Computed values

Li3Cr2UTe6 in C2/m / r²SCAN+rVV10 / average volume of lithium atoms by Bader partitioning: 4.1 Å3 / average volume of chromium atoms by Bader partitioning: 12.9 Å3 / average volume of uranium atoms by Bader partitioning: 22.7 Å3 / average volume of tellurium atoms by Bader partitioning: 40.3 Å3
Sc3ZrPt12 in P4/mmm / r²SCAN / average volume of scandium atoms by Bader partitioning: 9.1 Å3 / average volume of zirconium atoms by Bader partitioning: 11.3 Å3 / average volume of platinum atoms by Bader partitioning: 17.9 Å3
Y2NiGe6 in Cmmm / r²SCAN / average volume of yttrium atoms by Bader partitioning: 15.6 Å3 / average volume of nickel atoms by Bader partitioning: 12.5 Å3 / average volume of germanium atoms by Bader partitioning: 21.6 Å3
Fe2Ni6Pt in C2/m / r²SCAN / average volume of iron atoms by Bader partitioning: 10.1 Å3 / average volume of nickel atoms by Bader partitioning: 11.0 Å3 / average volume of platinum atoms by Bader partitioning: 17.0 Å3
La2Cu5Au5 in Pmmm / r²SCAN / average volume of lanthanum atoms by Bader partitioning: 21.6 Å3 / average volume of copper atoms by Bader partitioning: 14.4 Å3 / average volume of gold atoms by Bader partitioning: 21.1 Å3
CaLa3In12 in P4/mmm / r²SCAN / average volume of calcium atoms by Bader partitioning: 14.6 Å3 / average volume of lanthanum atoms by Bader partitioning: 23.8 Å3 / average volume of indium atoms by Bader partitioning: 28.5 Å3
Y4Mg3 in I4/mmm / r²SCAN / average volume of yttrium atoms by Bader partitioning: 26.9 Å3 / average volume of magnesium atoms by Bader partitioning: 29.7 Å3
Ca5MgCu4 in C2/m / r²SCAN / average volume of calcium atoms by Bader partitioning: 23.5 Å3 / average volume of magnesium atoms by Bader partitioning: 10.0 Å3 / average volume of copper atoms by Bader partitioning: 35.2 Å3
BeIn2Se4 in I-4 / r²SCAN+rVV10 / average volume of beryllium atoms by Bader partitioning: 2.5 Å3 / average volume of indium atoms by Bader partitioning: 20.5 Å3 / average volume of selenium atoms by Bader partitioning: 33.0 Å3
Ba2GaGeN in P21/m / r²SCAN+rVV10 / average volume of barium atoms by Bader partitioning: 28.4 Å3 / average volume of gallium atoms by Bader partitioning: 19.8 Å3 / average volume of germanium atoms by Bader partitioning: 37.6 Å3 / average volume of nitrogen atoms by Bader partitioning: 18.7 Å3
GdCo3B2 in P6/mmm / r²SCAN / average volume of gadolinium atoms by Bader partitioning: 14.7 Å3 / average volume of cobalt atoms by Bader partitioning: 11.2 Å3 / average volume of boron atoms by Bader partitioning: 8.5 Å3
CsNaZnH4 in P21/m / r²SCAN / average volume of cesium atoms by Bader partitioning: 38.3 Å3 / average volume of sodium atoms by Bader partitioning: 10.1 Å3 / average volume of zinc atoms by Bader partitioning: 16.6 Å3 / average volume of hydrogen atoms by Bader partitioning: 13.5 Å3
YScO2S in P4mm / r²SCAN / average volume of yttrium atoms by Bader partitioning: 13.6 Å3 / average volume of scandium atoms by Bader partitioning: 9.5 Å3 / average volume of oxygen atoms by Bader partitioning: 14.3 Å3 / average volume of sulfur atoms by Bader partitioning: 33.4 Å3
Ni3Mn(PO4)4 in Pm / r²SCAN+U / average volume of nickel atoms by Bader partitioning: 8.2 Å3 / average volume of manganese atoms by Bader partitioning: 7.1 Å3 / average volume of phosphorus atoms by Bader partitioning: 2.8 Å3 / average volume of oxygen atoms by Bader partitioning: 13.2 Å3
La2NS in R-3m / r²SCAN / average volume of lanthanum atoms by Bader partitioning: 21.4 Å3 / average volume of nitrogen atoms by Bader partitioning: 17.6 Å3 / average volume of sulfur atoms by Bader partitioning: 27.1 Å3
CoPt2Zn in Cmmm / r²SCAN / average volume of cobalt atoms by Bader partitioning: 10.2 Å3 / average volume of platinum atoms by Bader partitioning: 17.6 Å3 / average volume of zinc atoms by Bader partitioning: 9.8 Å3